Calculated properties

According to diffusion Monte Carlo on cohesion (with LDA's fixed nodes, against r²SCAN+rVV10), Al2 Mg1 Te4 (space group I-4) has a DMC correction to E_coh of -0.07 eV/atom.
According to diffusion Monte Carlo on cohesion (with LDA's fixed nodes, against r²SCAN), Cl6 Rb3 Sc1 (space group Fm-3m) has a DMC correction to E_coh of 0.04 eV/atom.